CCSD(T)//PBE0-D3(BJ) run on gas-phase reaction AsH2(OEt) → AsH3 + MeCHO (remark: not checked against measurements) finished: heat of reaction at 298 K (ΔH, negative if exothermic) = 38.5 kJ mol⁻¹
HSE06 (partly with r²SCAN force constants) + T-matrix run on β-carborundum, Hᵢ, q = -1 (remark: not checked against measurements; the defect's scattering is probably a little low; a weak resonance can come from the cell's size) finished: resonance frequency for phonon scattering = 7.2 THz
HSE06-D3//r²SCAN+rVV10 run on N₂H₄(ads) on β-Si₃N₄(0001), surface termination 6.0 OH/nm² + 6.0 NH/nm², molecularly adsorbed at 0.67 per nm² (remark: not checked against measurements; the surface is metastable, as it has a lower form) finished: adsorption energy (negative if bound) = -0.87 eV
HSE06 ΔSCF on r²SCAN geometries run on rutile SnO2 in P42/mnm, vanadium (V, which isn't a vacancy) on Sn's site, charge +1, atom: Sn with 6 O at 2.03 to 2.15 Å, 3.2 Å from the defect (remark: such values missed their lab check, which had only other elements) finished: Sn 3d core-level shift (CLS) referenced to the ideal bulk crystal = 0.55 eV
ωB97M-V//ωB97X-D3(BJ) run on gaseous TaOI2, name: diiodooxotantalum (remark: not checked against measurements; a ground state's spin is unsure) finished: adiabatic electron affinity = 2.06 eV
r²SCAN on r²SCAN+rVV10 geometries run on unsupported 5-cation-layer (111) slab cleaved from ferroelectric o-ZrO₂ (Pca21), c as polar axis, N and F replacing O on the (+) and (−) surfaces respectively, 1 each per 46 Å² cell (remark: not checked against measurements) finished: γ_surf (mean of both faces, relative to the crystal and free HF and NH3 and H2O at 0 K) = 1.36 J/m2, energy relative to the bulk monoclinic (P21/c) phase and free HF and NH3 and H2O at 0 K = 439.6 meV per cation, total energy of the corresponding bulk phase relative to the bulk m-phase (P21/c) = 50.0 meV per cation, energy change from the bare film (per pair of charges put on the faces, taking up HF and NH3 and giving off H2O, negative if favorable) = 0.090 eV, vacuum level difference between the polar faces (positive minus negative) = -0.32 eV
scalar-relativistic r²SCAN run on Ti + Ta system (two neutral atoms in free space), state: lowest found, ratio: interaction energy / unscreened nuclear repulsion energy (remark: not checked against measurements) finished: Coulomb screening factor for atoms 0.7 Å apart = 0.0191, Coulomb screening factor for atoms 0.8 Å apart = 0.0125, Coulomb screening factor for atoms 0.9 Å apart = 0.00826
r²SCAN run on nickel monosilicide (NiSi) in Pnma, Bᵢ, most favorable position, B surrounded by 4 Si and 6 Ni atoms (remark: rough, from a coarse k-mesh) finished: defect relaxation volume = 5.6 Å³